Simulation summary

compound & space group & case & theory & work function [eV] \\
\hline
MgSc2In & Pmmm & (110) surface, 7.7 Å film & PBEsol & 3.95 \\
trigonal MgScCu₂Ga₂ & P3̄m1 & (112̄0) face, 6.4 Å thick film & r2SCAN & 4.39 \\